First-principles data

According to r2SCAN+SOC, tetragonal Ir5TiSc4 (110) in P4/mmm, #123 (4.4 Å thin film) (remark: doubtful) has an average DOS within approximately ±0.2 eV of the Fermi level of 0.571 states/eV per atom.
According to DFT-HSE06, the (10-11) surface of Fe2Sb3 in R-3c (7.8 Å film) has an average DOS within approximately ±0.2 eV of the Fermi level of 0.201 states/eV per atom, an electron spin polarization in an energy window around E_F of 59.33 % and a highest spin moment of any atom of 3.019 μB.